Calculated properties

Q: What does HSE06 hybrid DFT give for CdTh2N2Se2 [P42/nmc]?
A: The calculated VBM–CBM gap is 2.41 eV.

Task: estimate the r2SCAN+U+rVV10 result for CeFe2Br8 (cerium iron bromide) [C2/m].
Answer: average volume per atom 31.9 Å3/atom

Q: What does r2SCAN meta-GGA give for intermetallic Y4Rh2Pd [I-42d]?
A: The CIE L* is 80, the CIELAB red-green coordinate a* is 0.00, the CIE 1976 b* coordinate is 4 and the C* (CIELAB color) is 4.

Task: estimate the r2SCAN+rVV10 shifted to the HSE06 gap result for K2AgRhCl6 [P-3m1].
Answer: direct absorption onset at α = 1 μm⁻¹ 3.12 eV, calculated offset of the absorption onset above the band gap 0.29 eV, direct absorption onset at α = 10 μm⁻¹ 4.42 eV, coefficient of direct absorption for 589 nm light 0.00 per μm and ideal solar conversion efficiency of a 0.5 micron thick PV cell without phonon-assisted absorption 3.3 %